First-principles data

β-GaN, (110) facet, 4.9 Å thick film by GGA-PBE -> electron affinity χ 4.23 eV; vs expt.: GaN (P63mc): electron affinity 4.07 eV
InAlPAs (space group #156), (11-20) facet, 4.1 Å thick film by GGA-PBE -> electron affinity χ 3.66 eV
rhombohedral Bi2Se3 (space group R-3m), sheet, 3 layers by PBE+D3 -> electron affinity χ 5.12 eV
ZrSiC2 (space group R3m), (11-20) surface, 8.3 Å film by GGA-PBEsol -> electron affinity χ 2.72 eV
Li3LaCSe (space group #156), (11-20) facet, 8.1 Å thick film by AM05 -> electron affinity χ 1.56 eV
Nb2CO2Se (space group P21), (100) surface, 5.4 Å film by GGA-PBEsol -> electron affinity χ 4.24 eV
GaAl4As3Sb2 (space group R3m), (11-20) surface, 6.2 Å film by GGA-PBEsol -> electron affinity χ 5.04 eV
rock-salt AgBr (space group #225), (001) facet, 8.8 Å thick film by PBE+D3(BJ) -> electron affinity χ 4.49 eV; vs expt.: AgBr (Fm-3m): electron affinity 3.5 eV
ZrSn2S6 (space group #12), free-standing 2D crystal, 2-layer by PBE+D3(BJ) -> electron affinity χ 5.66 eV
Sn4Se3S5, free-standing 2D crystal by PBE0@PBE (remark: doubtful) -> electron affinity χ 4.75 eV
Zn2STe (space group R3m), (11-20) surface, 8.1 Å film by GGA-PBEsol -> electron affinity χ 3.62 eV
Pb5S2Se3 (space group C2/m), (110) surface, 12.3 Å film by GGA-PBE -> electron affinity χ 3.85 eV
SnHfS3 (space group #62), (010) facet, 7.4 Å thick film by GGA-PBEsol -> electron affinity χ 4.44 eV
As2Se3 (space group #12), free-standing 2D crystal, number of layers: 1 by PBE+D3(BJ) -> electron affinity χ 4.33 eV
In3Al2AsSb4 (space group R3m), (11-20) surface, 4.4 Å film by PBE+D3(BJ) -> electron affinity χ 3.63 eV
InAlAsSb (space group R3m), (11-20) surface, 6.6 Å film by HSE06 hybrid DFT -> electron affinity χ 4.45 eV